We ran HSE06 on AgCuS4 (No. 13) and found that its calculated bandgap energy is 0.3 eV.